crystal & system & theory & remark & initial-state W 4f binding-energy shift from the perfect crystal (mean over 2 atoms 2.4 Å from the defect's centre) [eV] & initial-state Se 3d binding-energy shift from the perfect crystal (one atom 2.5 Å from the defect's centre) [eV] & initial-state Se 3d binding-energy shift from the perfect crystal (mean over 2 atoms 2.8 Å from the defect's centre) [eV] & initial-state Se 3d binding-energy shift from the perfect crystal (mean over 2 atoms 3.4 Å from the defect's centre) [eV] & initial-state W 4f binding-energy shift from the perfect crystal (mean over 2 atoms 3.5 Å from the defect's centre) [eV] & initial-state Se 3d binding-energy shift from the perfect crystal (mean over 2 atoms 3.5 Å from the defect's centre) [eV] \\
\hline
2H-tungsten(IV) selenide & oxygen on the selenium site neighboring tantalum on the tungsten site, 2H structure, lattice parameters fixed at measured values, net charge -1 & r2SCAN & such values missed their lab check, which had only other elements & -0.17 & -0.65 & -0.66 & -0.62 & -0.42 & -0.38 \\